{"compound": "rhombohedral Ca2N (calcium subnitride)", "space_group": "R-3m, no. 166", "system": "C dopant on a N site, 1 out of 16", "method": "DFT (r2SCAN)", "lattice constant a [Å]": 3.609, "lattice constant c [Å]": 19.38, "mean distance from the doped site to its 6 nearest neighbours [Å]": 2.471, "change in volume per atom [%]": 1.330}
{"compound": "tetragonal RuCo2Ni3Al6", "space_group": "I4mm, no. 107", "method": "DFT (r2SCAN)", "lattice constant a [Å]": 4.045, "lattice constant c [Å]": 17.57}
{"compound": "cubic V6SnGe", "space_group": "Pm-3, no. 200", "system": "neutral Sn vacancy, 32 atoms/cell", "method": "DFT (r2SCAN)", "density of states within about 0.4 eV of the Fermi level [states/eV per atom]": 1.289}
{"compound": "Li3Tl2Br5", "space_group": "C2/m", "system": "neutral Br vacancy (site 1 of 3), 30-atom cell", "method": "DFT-PBEsol", "net spin moment of the cell [μB]": 1, "largest spin moment on one atom [μB]": 0.061}
{"compound": "rhombohedral Ni6AgS8", "space_group": "R-3, no. 148", "system": "neutral S vacancy (next to 1 Ag and 3 Ni), 30 atoms/cell", "method": "DFT-PBEsol", "density of states within about 0.4 eV of the Fermi level [states/eV per atom]": 0.587}
{"compound": "(11-20) rhombohedral La2IrAg surface", "space_group": "R-3m, no. 166", "system": "12.6 Å thick film", "method": "DFT (r2SCAN)", "mean distance to the nearest neighbour [Å]": 2.897, "distance between the film's outermost nuclei [Å]": 11.02, "shortest distance between two atoms [Å]": 2.754}
{"compound": "tetragonal YZnSbO", "space_group": "P4/nmm, no. 129", "system": "neutral Sb self-interstitial, 32 atoms per supercell, pure elements as reference", "method": "hybrid DFT (HSE06)", "remark": "doubtful: it includes the strain energy of another functional's geometry", "formation energy [eV]": 3.4}
{"compound": "C14 NbCo2", "space_group": "P63/mmc, no. 194", "system": "Ir dopant on a Co site (site 1 of 2), 1 out of 24", "method": "DFT (r2SCAN)", "density of states within about 0.4 eV of the Fermi level [states/eV per atom]": 1.148, "spin polarisation near the Fermi level [%]": -18.10, "net spin moment of the cell [μB]": 43.94, "largest spin moment on one atom [μB]": 1.834}
{"compound": "tetragonal Sc4Ir3Ni", "space_group": "I4/mmm, no. 139", "system": "Fe dopant on an Ir site (site 1 of 2), 1 out of 12", "method": "DFT-PBEsol", "density of states within about 0.4 eV of the Fermi level [states/eV per atom]": 0.438}
{"compound": "(10-11) hexagonal YFe6Si6 surface", "space_group": "P6/mmm, no. 191", "system": "7.4 Å thick film", "method": "DFT (r2SCAN)", "magnetic moment [μB/atom]": 1.0}
{"compound": "tetragonal TiNiCu2", "space_group": "P4/nmm, no. 129", "method": "hybrid DFT (HSE06)", "density of states within about 0.2 eV of the Fermi level [states/eV per atom]": 0.339}
{"compound": "Mg2CrMn3S8", "space_group": "R-3m", "system": "neutral Cr-on-Mg antisite, 28-atom cell, from the pure elements", "method": "PET-OMat-S (machine-learned potential)", "formation energy [eV]": 1.6}
{"compound": "(110) orthorhombic Pd2Bi surface", "space_group": "Cmc21, no. 36", "system": "10.1 Å thick film", "method": "HSE03", "remark": "doubtful: it includes the strain energy of another functional's geometry", "surface energy [J/m2]": 0.7}
{"compound": "VCr", "space_group": "Cmmm", "system": "(010) surface, 6.2 Å film", "method": "DFT (r2SCAN)", "density of states within about 0.2 eV of the Fermi level [states/eV per atom]": 1.145}
{"compound": "trigonal Sc3Si5", "space_group": "P31m, no. 157", "system": "neutral Si self-interstitial, 24 atoms/cell", "method": "hybrid DFT (HSE06)", "remark": "doubtful: the average over energy may be far from the value at the Fermi level itself, and can even change the other way", "density of states within about 0.4 eV of the Fermi level [states/eV per atom]": 0.338}
{"compound": "tetragonal IrGa4Al", "space_group": "I4/mcm, no. 140", "system": "Si dopant on a Ga site, 1 out of 16", "method": "hybrid DFT (HSE06)", "substitution energy [eV]": 0.1}